DFT-r2SCAN gives Ca2ZrPt3Si4 in #115 an absorptive part of the interband relative permittivity at 3 eV of 9.4 and an absorptive part of the interband relative permittivity at 5 eV of 7.9. r2SCAN+rVV10 gives Y3In3TiSe8 in #166 an absorptive part of the interband relative permittivity at 3 eV of 6.2 and an absorptive part of the interband relative permittivity at 5 eV of 12. DFT-r2SCAN gives Sc8AsSe4S3 in #166 an absorptive part of the interband relative permittivity at 3 eV of 3.6 and an absorptive part of the interband relative permittivity at 5 eV of 8.0. DFT-r2SCAN gives NbMn in Pm-3m an absorptive part of the interband relative permittivity at 0.5 eV of 5.1, an absorptive part of the interband relative permittivity at 0.75 eV of 4.0, an absorptive part of the interband relative permittivity at 1 eV of 15, an absorptive part of the interband relative permittivity at 1.25 eV of 26, an absorptive part of the interband relative permittivity at 1.5 eV of 36 and an absorptive part of the interband relative permittivity at 2 eV of 50. DFT-r2SCAN gives CrFeB3 in #63 an absorptive part of the interband relative permittivity at 3 eV of 15 and an absorptive part of the interband relative permittivity at 5 eV of 11. DFT-r2SCAN gives Y6Ni2Zn in #71 an absorptive part of the interband relative permittivity at 3 eV of 11 and an absorptive part of the interband relative permittivity at 5 eV of 4.8. DFT-r2SCAN gives NdMgSn in #139 an absorptive part of the interband relative permittivity at 0.5 eV of 28, an absorptive part of the interband relative permittivity at 0.75 eV of 25, an absorptive part of the interband relative permittivity at 1 eV of 22, an absorptive part of the interband relative permittivity at 1.25 eV of 19, an absorptive part of the interband relative permittivity at 1.5 eV of 15 and an absorptive part of the interband relative permittivity at 2 eV of 15. DFT-r2SCAN predicts that BaPtGa3 in #107 has an absorptive part of the interband relative permittivity at 3 eV of 8.0 and an absorptive part of the interband relative permittivity at 5 eV of 5.3. DFT-r2SCAN gives Hf3ZnIn2 in #123 an absorptive part of the interband relative permittivity at 0.5 eV of 73, an absorptive part of the interband relative permittivity at 0.75 eV of 51, an absorptive part of the interband relative permittivity at 1 eV of 33, an absorptive part of the interband relative permittivity at 1.25 eV of 21, an absorptive part of the interband relative permittivity at 1.5 eV of 20 and an absorptive part of the interband relative permittivity at 2 eV of 16. DFT-r2SCAN gives YZn3Al in I4mm an absorptive part of the interband relative permittivity at 0.5 eV of 37, an absorptive part of the interband relative permittivity at 0.75 eV of 25, an absorptive part of the interband relative permittivity at 1 eV of 26, an absorptive part of the interband relative permittivity at 1.25 eV of 17, an absorptive part of the interband relative permittivity at 1.5 eV of 12 and an absorptive part of the interband relative permittivity at 2 eV of 15. DFT-r2SCAN predicts that Ta5W4Pt in #123 has an absorptive part of the interband relative permittivity at 0.5 eV of 101, an absorptive part of the interband relative permittivity at 0.75 eV of 76, an absorptive part of the interband relative permittivity at 1 eV of 54, an absorptive part of the interband relative permittivity at 1.25 eV of 45, an absorptive part of the interband relative permittivity at 1.5 eV of 29 and an absorptive part of the interband relative permittivity at 2 eV of 23. DFT-r2SCAN gives Ba2Rh4InSn3 in #115 an absorptive part of the interband relative permittivity at 0.5 eV of 70, an absorptive part of the interband relative permittivity at 0.75 eV of 51, an absorptive part of the interband relative permittivity at 1 eV of 38, an absorptive part of the interband relative permittivity at 1.25 eV of 25, an absorptive part of the interband relative permittivity at 1.5 eV of 17 and an absorptive part of the interband relative permittivity at 2 eV of 17. DFT-r2SCAN gives Y6MgAg5 in #71 an absorptive part of the interband relative permittivity at 0.5 eV of 67, an absorptive part of the interband relative permittivity at 0.75 eV of 52, an absorptive part of the interband relative permittivity at 1 eV of 27, an absorptive part of the interband relative permittivity at 1.25 eV of 13, an absorptive part of the interband relative permittivity at 1.5 eV of 9.3 and an absorptive part of the interband relative permittivity at 2 eV of 9.1. DFT-r2SCAN gives Ca2YZn3 in P4/mmm an absorptive part of the interband relative permittivity at 3 eV of 9.1 and an absorptive part of the interband relative permittivity at 5 eV of 4.4. DFT-r2SCAN predicts that CuAgAuZn2 in #63 has an absorptive part of the interband relative permittivity at 0.5 eV of 115, an absorptive part of the interband relative permittivity at 0.75 eV of 50, an absorptive part of the interband relative permittivity at 1 eV of 33, an absorptive part of the interband relative permittivity at 1.25 eV of 14, an absorptive part of the interband relative permittivity at 1.5 eV of 8.2 and an absorptive part of the interband relative permittivity at 2 eV of 6.7. DFT-r2SCAN predicts that Sc4AuS2 in #63 has an absorptive part of the interband relative permittivity at 3 eV of 7.4 and an absorptive part of the interband relative permittivity at 5 eV of 6.8.